Simulation summary

Hf2Nb2Mn6GaAl (space group No. 156), (01-13) facet
functional: r²SCAN
surface energy: 2.22 J/m²

FeCo2B (space group No. 62), (122) facet
functional: r²SCAN
surface energy: 2.75 J/m²

MoBO3 (space group R-3c), (10-17) surface
functional: r2SCAN+U
surface energy: 1.48 J/m²

manganese monogermanide (space group No. 191), (30-31) facet
functional: r²SCAN
surface energy: 1.27 J/m²

LaMoN3 (space group R3c), (10-14) surface
functional: GGA-PBEsol
surface energy: 1.35 J/m²

Co3Si (space group No. 225), (110) facet
functional: r²SCAN
surface energy: 2.06 J/m²

SrCaScRuO6 (space group P21), (11-2) surface
functional: r²SCAN
surface energy: 1.42 J/m²

magnesium telluride (space group No. 194), (0001) facet
functional: r2SCAN+rVV10
surface energy: 0.19 J/m²

Mn3Co (space group No. 123), (001) facet
functional: r²SCAN
surface energy: 1.87 J/m²

Zr2Nb4Mn7 (space group No. 166), (10-14) facet, ISPIN = 1
functional: GGA-PBEsol
surface energy: 3.04 J/m²

NbRe2Rh5 (space group No. 59), (101) facet
functional: r²SCAN
surface energy: 2.85 J/m²

CsFeSe2 (space group No. 15), (10-1) facet
functional: r2SCAN+rVV10
surface energy: 0.40 J/m²

potassium ferrite (space group No. 9), (100) facet
functional: r²SCAN
surface energy: 0.60 J/m²

In2GeTe (space group No. 122), (112) facet
functional: r2SCAN+rVV10
remark: may be polar
surface energy: 0.69 J/m²

ScFeC (space group No. 131), (101) facet
functional: r²SCAN
surface energy: 1.76 J/m²

bismuth indate (space group No. 161), (11-20) facet
functional: r²SCAN
surface energy: 1.08 J/m²

ZrMnNi (space group No. 38), (311) facet
functional: r²SCAN
surface energy: 2.02 J/m²

chalcopyrite-type zinc tin antimonide, (100) facet
functional: r2SCAN+rVV10
surface energy: 0.69 J/m²

MnCoB (space group Pnma), (010) surface
functional: r²SCAN
surface energy: 2.59 J/m²

BiSnTe3 (space group No. 148), (0001) facet
functional: r2SCAN+rVV10
surface energy: 0.15 J/m²

sodium ferrite (space group No. 43), (120) facet
functional: r²SCAN
surface energy: 0.74 J/m²

TiMoCo2Si2 (space group No. 122), (102) facet, ISPIN = 1
functional: r2SCAN+rVV10
surface energy: 3.07 J/m²

Cd2(SeO3)(SeO4) (space group No. 8), (11-2) facet
functional: r²SCAN
surface energy: 0.37 J/m²

GaSbS3 (space group No. 62), (001) facet
functional: r2SCAN+rVV10
surface energy: 0.18 J/m²